First-principles data

According to r2SCAN meta-GGA, PbPtSbO$_{6}$ [P312] has an enthalpy of formation of -1.11 eV atom⁻¹.